Simulation summary

compound & symmetry & functional & remark & Ca$_{4}$BiSe$_{2}$I–Ca$_{4}$BiS$_{2}$I mixing energy (I4/mmm endmembers as reference) [meV/atom] \\
\hline
Ca$_{4}$BiSeSI & I$\bar{4}$m2, tetragonal & r²SCAN & doubtful: the cell and its end members may not have kept one structure & -1.829 \\